Simulation summary

Task: estimate the r2SCAN molecular dynamics result for one impact of a neutral 50 eV Ne atom on fluorinated m-HfO2(-111) (18.3 F/nm²) (incident along the normal, aimed at a point 0.1 Å from the highest Hf atom, on a line that passes 0.54 Å from F 1.8 Å above the top and 0.10 Å from Hf at the top, slab at 0 K) (remark: not checked against measurements; one trajectory, not a mean).
Answer: number of bonds of the slab remaining broken among retained atoms, after relaxation 5 and number of bonds formed anew between the slab's remaining atoms, relaxed structure 6

Q: What does r2SCAN molecular dynamics give for one impact of a neutral 5 eV H atom on non-crystalline Al2O3 with F, in reconstructed form (incident along the normal, on a line that passes 1.32 Å from F 0.7 Å above the top and 1.45 Å from Al 0.5 Å below the top, slab at 0 K) (remark: not checked against measurements; one trajectory, not a mean; a learned potential made the glass)?
A: The number of substrate bonds left broken is 0.00.